Calculated properties

[PBEsol] InAl2P3 in I-4m2, #119, +3% [001] uniaxial strain (remark: without LO-TO splitting): highest zone-center phonon = 431 cm-1
[PBEsol] RbAgO2 in C2/c: theoretical smallest direct gap = 1.534 eV
[PBEsol+U] Ca2HfZrP4 in P2/m, #10: density of states within about 0.2 eV of the Fermi level = 0.148 states/eV per atom
[PET-OMAD-S (machine-learned potential)] CsRbGa2S4 in C2, #5: formation energy = -1.1 eV/atom
[r2SCAN+SOC] Y2ScGaN in P4/mmm, #123: density of states within about 0.2 eV of the Fermi level = 0.440 states/eV per atom
[PBEsol] NaLaIn2Br6 in R3, #146: elastic Debye temperature = 99.38 K
[MACE-MPA-0 (machine-learned potential)] Y2PdAg in Fm-3m, #225: volume = 23 Å³/atom
[PBEsol] MoMnIrNi in Pmmm, #47 (remark: doubtful): density of states within about 0.2 eV of the Fermi level = 0.719 states/eV per atom, mean Fermi velocity = 3.362 10⁵ m/s, spin polarisation near the Fermi level = 10.24 %, shear modulus (Hill average) = 146.2 GPa, Young's modulus (Hill average) = 370.4 GPa, largest spin moment on one atom = 2.003 μB